PBEsol+SOC run on δ-NNb (remark: doubtful) finished: average electron speed at the Fermi level = 8.220 10⁵ m/s
r2SCAN run on cubic Sb in Im-3m, No. 229 (remark: doubtful) finished: average electron speed at the Fermi level = 14.81 10⁵ m/s, total-energy difference E − E_Pm-3m = 276.9 meV/atom
PBEsol run on rhombohedral In2NSb in R3m, No. 160, +1.5% uniaxial strain along [11-20], other dimensions held (remark: doubtful) finished: average electron speed at the Fermi level = 5.107 10⁵ m/s
LAK run on cubic Cd3Pd in Pm-3m, No. 221 finished: average electron speed at the Fermi level = 11.99 10⁵ m/s
PBEsol run on TiZrN2 in P-6m2 (remark: doubtful) finished: average electron speed at the Fermi level = 4.288 10⁵ m/s
RPBE run on TiVSi2 in Cmmm, at 4 GPa (remark: doubtful) finished: average electron speed at the Fermi level = 3.328 10⁵ m/s
PBE+SOC run on SrInSi2 in P4/mmm, at 0.5 GPa (remark: doubtful) finished: average electron speed at the Fermi level = 7.383 10⁵ m/s
PBEsol run on monoclinic Se in C2/m, No. 12 finished: average electron speed at the Fermi level = 5.970 10⁵ m/s